Calculations on Co(acac)2(ad) → Co(acac)(ad) + acac(ad) on the (0001) face of cobalt (acac: acetylacetonate) with rev-vdW-DF2 (remark: this method missed its lab check; it probably has a faster way to split; only an estimate, as no saddle converged) yield an activation barrier from the adsorbed reactant of 1.21 eV and an energy of the transition state relative to the gas-phase reactant of -1.37 eV.
With rev-vdW-DF2, we obtain for the reaction Ru(PhEt)(chd)* → Ru(cyclo[C(CHCH3)CHCHCHCHCH])(chd)* + H* on Ru(0001) precovered with 7.5 O per nm² (1.59 nm² cell, PhEt: ethylbenzene, chd: 1,3-cyclohexadiene) (remark: this method missed its lab check on clean surfaces' barriers) an activation barrier from the adsorbed reactant of 0.35 eV and an energy of the transition state less that on the clean surface, both relative to the gas of 0.49 eV.